{"compound": "bare 2×2 adatom–rest-atom reconstructed (111) face of Si", "system": "surface Si atom (bonded to 3 Si, and to Cl of the adsorbate; 0.2 Å above the adsorbate-free surface's top heavy atom) beside reacted SiH2Cl2 (split into ClH2Si (on Si) and Cl (on Si)), coverage 0.65 per nm²", "method": "r²SCAN ΔSCF on r²SCAN+rVV10 geometries", "remark": "its lab check passed, but had no case like this; the real surface's full reconstruction is left out; other products may be lower", "core-level Si 2p3/2 binding energy (from the vacuum level of the adsorbate-free surface, calibrated to one measured line) [eV]": 105.11, "core-level Si 2p3/2 binding-energy shift (relative to the substrate's own line) [eV]": 1.04, "initial-state part of the Si 2p3/2 shift (relative to the substrate's own line) [eV]": 1.05, "final-state (screening) part of the Si 2p3/2 shift (relative to the substrate's own line) [eV]": -0.01}